DFT results

1. La3CuTiS7 in P63: r²SCAN energy of formation -2.1 eV/atom
2. Sc4CAs2 in I4/mmm: GGA-PBEsol energy of formation -1.0 eV/atom
3. SrIrRhO6 in P-31m: SOGGA energy of formation -1.3 eV/atom
4. CO2 in Fm-3m: r²SCAN+rVV10 energy of formation 2.3 eV/atom
5. Ti2CrSi6 in C222: r²SCAN energy of formation -0.4 eV/atom
6. Cr5Ni3 in Cmmm: r²SCAN energy of formation 0.3 eV/atom
7. BaIr2Ga5 in Immm: DFT-LDA (remark: doubtful: it includes the strain energy of another functional's geometry) energy of formation -0.5 eV/atom
8. BaRa2Sc3Si3H3 in R3: r²SCAN energy of formation -0.5 eV/atom
9. C10H10AuN2S8 in P-1: HSE06+D3(BJ) energy of formation 0.0 eV/atom
10. V5Te8 in C2/m: r²SCAN (remark: doubtful: it includes the strain energy of another functional's geometry) energy of formation -0.5 eV/atom
11. MnNi5Cu2 in I4/mmm: PET-OMat-S (machine-learned potential) energy of formation 0.0 eV/atom
12. CaLaIrNi in Amm2: DFT-LDA (remark: doubtful: it includes the strain energy of another functional's geometry) energy of formation -0.4 eV/atom